First-principles data

We ran DFT-r2SCAN on a (011) slab of orthorhombic Cs1 Hg1 Sb1 in Pbca, orthorhombic and found that its surface energy σ is 0.20 J/m2. We ran DFT-r2SCAN on a (110) slab of orthorhombic Au2 Mg1 O4 in C222₁, orthorhombic and found that its surface energy σ is 1.19 J/m2. We ran r²SCAN+rVV10 on a (202̄1) slab of hexagonal Ba1 O3 Pd1 in P6₃/mmc, hexagonal (remark: perhaps lowered by a distortion) and found that its surface energy σ is 1.13 J/m2. We ran r²SCAN+rVV10 on a (001) slab of orthorhombic Ba1 O2 Zn1 in Pbca, orthorhombic and found that its surface energy σ is 0.69 J/m2. We ran DFT-r2SCAN on a (010) slab of monoclinic Re1 Zr8 in C2/m, monoclinic and found that its surface energy σ is 1.75 J/m2. We ran r²SCAN+D4 on a (100) slab of orthorhombic F2 Ge1 in P2₁2₁2₁, orthorhombic and found that its surface energy σ is 0.20 J/m2. We ran DFT-r2SCAN on a (102̄) slab of monoclinic B1 Li1 O2 in P2₁, monoclinic and found that its surface energy σ is 0.30 J/m2. We ran DFT-r2SCAN on the (10-10) surface of C14 WBe2 in P63/mmc and found that its surface energy σ is 3.51 J/m2. We ran DFT-r2SCAN on the (321) surface of Ga5Al5Sb8As2 in P2 and found that its surface energy σ is 0.63 J/m2. When a (010) slab of orthorhombic Hf1 Pb1 S3 in Cmcm, orthorhombic is calculated with r²SCAN+rVV10, the surface energy σ is 0.45 J/m2. When a (112̄1) slab of hexagonal Cu1 Rb1 Se1 in P6̄m2, hexagonal is calculated with r²SCAN+rVV10, the surface energy σ is 0.43 J/m2. We ran DFT-r2SCAN on a (111̄) slab of monoclinic F1 O1 Y1 in P2/c, monoclinic and found that its surface energy σ is 1.11 J/m2.